RPBE//r2SCAN+rVV10 run on otherwise Br-covered Si(001)-2×1, reaction SiH4(g) → SiH3* + H* (dissociative adsorption) at the two atoms of one dimer (bare Si and bare Si), 2.36 nm² cell (remark: r2SCAN+rVV10 missed its lab check on barriers) finished: activation barrier relative to the adsorbed state = 0.24 eV, relative energy of the transition state (zero = separated reactants) = 0.30 eV, reverse reaction barrier = 1.89 eV, overall energy barrier (largest rise from any state to a later one) = 0.30 eV
ωB97M-V//r2SCAN+rVV10 with a CCSD(T) cluster correction run on hydroxylated α-cristobalite SiO2(101) surface with a single-silanol density of 4.9 OH/nm², etch step (*O)2SiF2 + HCl(g) → (*O)SiClF2 + *OH (HCl breaking the Si-O back bond; once the site has reacted with 1 HF), 1.63 nm² cell (remark: r2SCAN+rVV10 missed its lab check on barriers) finished: activation barrier relative to the adsorbed state = 1.84 eV, apparent activation barrier relative to the separated reactants = 1.40 eV, E_a,rev = 1.09 eV